Simulation summary

Within DFT-PBE, GdScO₃ (Pnma) (+3% biaxial strain in the (001) plane, other dimensions held) is found to have a mean distance to the nearest neighbour of 2.175 Å, a shortest distance from Gd to its first shell of neighbours of 2.292 Å and a longest distance from Gd to its first shell of neighbours of 3.009 Å. GaAl3N4 (P-43m) (+1.8% shear strain between [001] and [110]) was studied in DFT-PBEsol, where its energy relative to the unstrained cell equals 1.854 meV/atom and its shear stress equals 3.090 GPa. Within PET-MAD-S 1.6+D3(BJ) (machine-learned potential), berndtite (SnS₂) (P3̄m1) (+1.5% shear strain between [11-20] and [1-100]) is found to have an energy relative to the unstrained cell of 0.709 meV/atom and a shear stress of 0.657 GPa. Al₃AsSb₂ (P3m1) was studied in r²SCAN+D3(BJ)-ATM, where its lowest optical phonon at the zone centre (negative if imaginary) equals 35.41 cm⁻¹. Li₆NbAsO₈ (P2) (+3% uniaxial strain along [010]) was studied in vdW-DF-C09, where its hole mass (harmonic mean over directions) equals 1.918 m_e, its energy relative to the unstrained cell equals 3.525 meV/atom and its uniaxial stress, positive in tension equals 4.027 GPa. NbMoSe₄ (Cm) (-0.75% uniaxial strain along [100]) was studied in GFN1-xTB (tight binding), where its volume equals 18.2 Å³ per atom. Within DFT-PBEsol, Ba2TiSnO6 (P4/mmm) is found to have a formation energy of -2.80 eV per atom. Within rSCAN, HfTiO4 (Pmmm) (-1.5% uniaxial strain along [010]) is found to have a hole mass (harmonic mean over directions) of 2.032 m_e, an energy relative to the unstrained cell of 3.940 meV/atom and a uniaxial stress, positive in tension of -6.764 GPa.